DFT results

formula, space group, system, functional, volume [Å³/atom]
Se2S, P1, -2.4% biaxial strain in the (001) plane, r2SCAN+D3(BJ), 28
Pt₂RuSi₅Ti, P3m1, +0.75% uniaxial strain along [0001], MACE-MPA-0 (machine-learned potential), 16
AlPd6Te, P4/mmm, -, DFT-HSE06, 15
Zr2NiGa, P4/mmm, -, SG4, 17